First-principles data

When AgLi2LaP2 (P-3m1) (-1.5% uniaxial strain along [0001]) is calculated with HSE06, the mean atomic volume is 17.9 Å³ per atom.
We ran r²SCAN+D3(BJ) on MgS2 (Pa-3) ((001) in-plane biaxial strain of +2%, no out-of-plane cell relaxation) and found that its computed band-gap energy is 2.77 eV.
We ran PBEsol on GaAsO3 (R3m) and found that its elastic modulus C44 is 8.88 GPa.
We ran PBEsol+D3 on BaPbF6 (barium hexafluoroplumbate) (R-3) and found that its electron effective mass is 0.73 m_e.
When Zn5Hg3S5Se3 (P3m1) (biaxially strained by +2.4% in the (0001) plane) is calculated with PBEsol, the E_strained − E_unstrained is 8.234 meV/atom and the mean in-plane stress (negative in compression) is 2.387 GPa.
We ran PBEsol on Mg3GeSe4 (I-42m) and found that its low-frequency dielectric constant is 10.2.
We ran PBEsol on Pd2ZrLa (P4/mmm) and found that its bulk resistivity × MFP, c direction is 11.66 10⁻¹⁶ Ω m².
When Mg2Ge3S3Se2 (R-3m) is calculated with HSE06, the density ρ is 4.287 g cm⁻³, the average nearest-neighbour interatomic distance is 2.689 Å, the unit-cell edge length a is 3.854 Å, the length of lattice vector c is 47.02 Å and the average of the 6 shortest interatomic distances from the Ge site is 2.746 Å.
When Re3TiS6Te2 (P3m1) is calculated with PBEsol, the electronic density of states near the Fermi level (within about 0.4 eV) is 0.649 states/eV per atom and the maximum spin magnetic moment on a single atom is 0.000 Bohr magnetons.
When Cd2CaSb2 (P-3m1) (pressure: 6 GPa) is calculated with r2SCAN, the computed E_g^dir is 0.861 eV.
We ran HSE06 on Au9Pt2Li (P-3m1) and found that its softest optical mode frequency at q = 0 (negative if unstable) is 40.58 cm^-1.
When In5AlP6 (P3m1) is calculated with PBEsol (remark: doubtful), the ⟨ε_∞⟩ is 10.31 and the long-wavelength index of refraction (isotropic average) is 3.211.
When PdPtMn2 (P4/mmm) is calculated with PBEsol (remark: not the ground state), the softest optical mode frequency at q = 0 (negative if unstable) is 114.0 cm^-1.
When SrLaPd2 (P4/mmm) is calculated with r2SCAN (remark: doubtful), the mean Fermi velocity ⟨v_F⟩ is 5.169 10⁵ m/s.
When YAgCuSi2 (I-4m2) is calculated with PBEsol, the K_0 is 120 GPa.
We ran AM05 on chalcopyrite cadmium tin arsenide (biaxially strained by +1.6% in the (110) plane) and found that its mean atomic volume is 28.8 Å³ per atom.
We ran PET-OMat-S (machine-learned potential) on SrSiP2 (I-42d) and found that its formation energy per atom is -0.70 eV per atom.
When GaPtY2 (Amm2) is calculated with r2SCAN, the electronic density of states near the Fermi level (within about 0.4 eV) is 0.704 states/eV per atom and the highest Γ-point phonon frequency of the simulation cell is 194.9 cm^-1.
We ran DSH on TiGeSi2O8 (Immm) (-1.6% biaxial strain in the (001) plane) and found that its computed E_g^dir is 5.047 eV.
We ran PET-OMat-S (machine-learned potential) on CuRhMg4 (I422) ([110], [001] shear strain component = +2.25%) and found that its softest optical mode frequency at q = 0 (negative if unstable) is 108.8 cm^-1.
We ran r2SCAN on Co7Ge (Fm-3m) and found that its softest optical mode frequency at q = 0 (negative if unstable) is 123.9 cm^-1.
When Sn2WZrSe3S5 (P1) is calculated with PBEsol, the computed band-gap energy is 0.00 eV.
When Zn4CdSSe4 (Imm2) is calculated with PET-OMAD-S (machine-learned potential), the Tr(κ_L)/3 at room temperature is 6.826 W m-1 K-1 and the directionally averaged lattice thermal conductivity at room temperature without isotope scattering is 7.004 W m-1 K-1.
When PbHfGe2O8 (P2/m) is calculated with HLE16, the electron effective mass is 0.26 m_e.